When Hf₃Ge₂ [P4/mbm, #127] (+2.4% uniaxial strain parallel to [110]) is calculated with r²SCAN, the avg. transverse strain ε_T is -0.667 %.
When Sn₂Ag₃Li₃ [R3m, #160] (+0.5% uniaxial strain parallel to [11̄00]) is calculated with PBE+D3, the electronic density of states near the Fermi level (within about 0.2 eV) is 0.251 states/eV per atom.
When NbZr₂AlO₈ [I4̄, #82] is calculated with HSE06@PBE, the calculated band gap is 5.0 eV.
We ran LAK on Ti2VWSi8 [C222] and found that its electronic density of states near the Fermi level (within about 0.4 eV) is 0.313 states/eV per atom.